amorphous SiO2 with 4.1 Si-CH3 per nm², surface C atom (bonded to 2 H and Si, and to C of the adsorbate; 1.5 Å below the adsorbate-free surface's top heavy atom) beside reacted CF2 (turned into CHF2 (with H from the slab, on C)), coverage 0.69 per nm² by r2SCAN ΔSCF on r2SCAN+rVV10 geometries (remark: its lab check passed, but had no case like this; one small patch, and a learned potential made the glass; other products may be lower) -> C 1s binding energy (referenced to the vacuum level of the adsorbate-free surface, calibrated to one measured line) 289.43 eV